crystal & case & theory & remark & result \\
\hline
interstitial H in amorphous InGaZnO4 (cooled at 3 K/ps) & mean over sites & DFT (r2SCAN) & a learned potential made the glass; not checked against measurements; the RPA puts such levels lower in energy; some of its traps are shallow in r2SCAN, and may ionise in a larger cell & trap depth Ec − Et (−/+) -0.96 eV; (+1/-1) charge transition level below the conduction band minimum, after any downhill hop in each charge state -0.95 eV \\
substitutional nitrogen impurity (N_O) in an amorphous oxide of In and Zn in the atomic ratio 1:3 & site: O, original coordination: 4 Zn (1.96, 1.96, 2.00, 2.05 Å) & HSE06 (relaxed in HSE06) & a learned potential made the glass; not checked against measurements, and a related check on crystals missed; one site in one model & trap depth Ec − Et (0/+) 1.14 eV; trap depth Ec − Et (−/0) 0.82 eV; trap level Et − Ev (−/+) 1.19 eV; trap level Et − Ev (0/+) 1.04 eV; trap level Et − Ev (−/0) 1.35 eV \\